Calculated properties

compound	case	theory	remark	shift of the vacuum level from the unmodified surface, relative to the potential deep in the slab [eV]
GaN(10-10), with one OH on each top Ga and one H on each top N, after adsorbing 1.0 HCl per nm²	0.99 nm² cell	HSE06//r2SCAN+rVV10	a rebuilt layer, which a real surface needn't reach	0.06
a rearranged form of amorphous Si3N4 with NH2 and NH, after adsorbing 6.9 HF per nm²	1.16 nm² cell	RPBE//r2SCAN+rVV10	a rebuilt layer, which a real surface needn't reach; one patch of a glass that a learned potential made; the starting surface has a lower form	0.38
pristine rutile GeO₂(110) after adsorption of 2.8 HBr/nm²	cell area 1.07 nm²	rev-vdW-DF2//r2SCAN+rVV10	sensitive to the slab's thickness	-0.32
Ge(100)-p(2×2) + 9.4 S/nm², adsorbed on the bare buckled-dimer surface	cell area 1.28 nm²	rev-vdW-DF2//r2SCAN+rVV10	a rebuilt layer, which a real surface needn't reach; r2SCAN+rVV10 missed its lab check on level shifts	1.31
initially clean Si(111)-(2×2) adatom–rest-atom surface after adsorption of 19.5 F atoms per nm²	cell area 1.53 nm²	HSE06//r2SCAN+rVV10	a rebuilt layer, which a real surface needn't reach; r2SCAN+rVV10 missed its lab check on level shifts	1.42
2.9 HF/nm² adsorbed on fluorinated α-Al₂O₃(0001) with an initial bridging-F coverage of 15.3 nm⁻²	cell area 1.37 nm²	rev-vdW-DF2//r2SCAN+rVV10	a rebuilt layer, which a real surface needn't reach	-0.09
4H polytype SiC(112̄0), adsorbed S coverage 0.9 nm⁻² on the initially clean surface	cell area 1.07 nm²	r2SCAN+rVV10	this method missed its lab check on level shifts	0.05
initially bare m-WO₃(001) at an oxygen replacement density of 2.8 nm⁻², with 2 Br taking the place of each O	cell area 1.08 nm²	HSE06//r2SCAN+rVV10	-	0.20